Ga₂AgMgBa [F222, orthorhombic] by DFT-r2SCAN → theoretical density 5.583 g cm⁻³, nearest-neighbor distance averaged over all atoms 2.825 Å, lattice constant a 6.678 Å, cell parameter along the b axis 10.82 Å, unit-cell edge length c 20.20 Å, average nearest-neighbor distance at the 4-coordinate Ag site 2.743 Å
Be4Zn2Se5Te [P3m1] by DFT-r2SCAN → theoretical density 4.773 g cm⁻³, nearest-neighbor distance averaged over all atoms 2.292 Å, lattice constant a 3.823 Å, unit-cell edge length c 18.95 Å, average nearest-neighbor distance at the 4-coordinate Be site 2.312 Å
InAsS₂ [C2/m, monoclinic] by DFT-r2SCAN → theoretical density 4.129 g cm⁻³, nearest-neighbor distance averaged over all atoms 2.407 Å, lattice constant a 16.28 Å, cell parameter along the b axis 3.773 Å, unit-cell edge length c 6.698 Å, β (conventional cell) 97.13 degrees
LaAg₂SbTe₃S [Pm, monoclinic] by DFT-r2SCAN → theoretical density 6.407 g cm⁻³, nearest-neighbor distance averaged over all atoms 2.801 Å, lattice constant a 7.619 Å, cell parameter along the b axis 4.303 Å, unit-cell edge length c 7.778 Å, β (conventional cell) 115.1 degrees
USr₂P₂O₁₀ [C2/m, monoclinic] by DFT-r2SCAN → theoretical density 4.997 g cm⁻³, nearest-neighbor distance averaged over all atoms 1.715 Å, lattice constant a 12.17 Å, cell parameter along the b axis 5.435 Å, unit-cell edge length c 6.622 Å, β (conventional cell) 105.6 degrees
chromium disulfide (CrS₂) [Fmm2, orthorhombic] by r2SCAN+D3(BJ) → theoretical density 3.946 g cm⁻³, nearest-neighbor distance averaged over all atoms 2.274 Å, lattice constant a 3.037 Å, cell parameter along the b axis 12.28 Å, unit-cell edge length c 5.239 Å, average nearest-neighbor distance at the 6-coordinate Cr site 2.276 Å
V₂Hf₃C₂N₃ [R3m, rhombohedral] by DFT-PBEsol → theoretical density 11.09 g cm⁻³, nearest-neighbor distance averaged over all atoms 2.169 Å, lattice constant a 3.130 Å, unit-cell edge length c 37.24 Å, average nearest-neighbor distance at the 6-coordinate V site 2.141 Å
A15 RhCr₃, biaxially strained by -1% in the (001) plane by DFT-r2SCAN → theoretical density 8.986 g cm⁻³, nearest-neighbor distance averaged over all atoms 2.340 Å, shortest Rh–neighbor distance in the first coordination shell 2.547 Å, first-shell Rh bond distance (max.) 2.573 Å, relative change in the (001) interplanar spacing 0.742 %
K2NaFeBr6 [Fm-3m] by DFT-PBEsol (remark: not the ground state) → theoretical density 3.484 g cm⁻³, nearest-neighbor distance averaged over all atoms 2.798 Å, lattice constant a 10.67 Å, average nearest-neighbor distance at the 12-coordinate K site 3.774 Å
C₄H₈N₁₂S₆ [P2₁/c, monoclinic] by rVV10 → theoretical density 1.847 g cm⁻³, nearest-neighbor distance averaged over all atoms 1.297 Å, lattice constant a 9.192 Å, cell parameter along the b axis 8.887 Å, unit-cell edge length c 11.94 Å, β (conventional cell) 129.8 degrees
lanthanum lutetium oxide (LaLuO₃) [P3m1, trigonal] by DFT-r2SCAN → theoretical density 8.229 g cm⁻³, nearest-neighbor distance averaged over all atoms 2.289 Å, lattice constant a 3.766 Å, unit-cell edge length c 5.945 Å, average nearest-neighbor distance at the 4-coordinate Lu site 2.197 Å
BiAg₆SbO₈ [R3, rhombohedral] by DFT-r2SCAN → theoretical density 7.853 g cm⁻³, nearest-neighbor distance averaged over all atoms 2.091 Å, lattice constant a 8.372 Å, unit-cell edge length c 11.56 Å, average nearest-neighbor distance at the 4-coordinate Sb site 1.952 Å
rhombohedral chromium(III) chloride by r2SCAN+rVV10 → theoretical density 2.996 g cm⁻³, nearest-neighbor distance averaged over all atoms 2.343 Å, lattice constant a 5.951 Å, unit-cell edge length c 17.17 Å, average nearest-neighbor distance at the 6-coordinate Cr site 2.344 Å [expt.: a = 6 Å (FeCl3 type); CrCl3 (hexagonal): density 2.87 g/cm³ (298 K)]
Pb₂Hg₂KRb₃ [Pm, monoclinic] by DFT-PBEsol → theoretical density 5.691 g cm⁻³, nearest-neighbor distance averaged over all atoms 3.325 Å, lattice constant a 6.956 Å, cell parameter along the b axis 6.834 Å, unit-cell edge length c 7.109 Å, β (conventional cell) 106.4 degrees
Mg₂SO₄ [P2/c, monoclinic] by r2SCAN+D3(BJ) → theoretical density 2.300 g cm⁻³, nearest-neighbor distance averaged over all atoms 1.639 Å, lattice constant a 5.866 Å, cell parameter along the b axis 4.413 Å, unit-cell edge length c 8.071 Å, β (conventional cell) 90.77 degrees
Ga2Si2Se7 [C2/m] by DFT-r2SCAN → theoretical density 4.399 g cm⁻³, nearest-neighbor distance averaged over all atoms 2.323 Å, lattice constant a 10.07 Å, cell parameter along the b axis 9.996 Å, unit-cell edge length c 6.498 Å, β (conventional cell) 120.2 degrees